When the band of the antisymmetric Si-Cl stretch of Cl bonded to Si (one mode per cell) at the reacting site after the step SiH2Cl2(g) → SiHCl2* + H* (at two neighbouring top atoms (bare Si and bare Si)) on Si(111) with adsorbed H covering the rest of the surface (1.2 nm² per periodic cell) is calculated with r2SCAN+rVV10 (remark: the product may have lower forms), the mean bond distance of the stretching bonds is 2.054 Å and the bond-projected interatomic force constant in Cartesian coordinates is 14.5 eV/Å².

When the band of the antisymmetric C-H stretch of CH2 bonded to two C (mixed with the antisymmetric C-H stretch of CH2 bonded to C and Si; one mode per cell) at the reacting site after the step O-H* + Si(nPr)(OMe)3 → O-Si(nPr)(OMe)2* + MeOH on SiO2 (amorphous, surface OH: 4.1 nm⁻²) (1.5 nm² per periodic cell) is calculated with DFT (PBEsol) (remark: one small patch, and a learned potential made the glass; the product may have lower forms), the mean bond distance of the stretching bonds is 1.106 Å.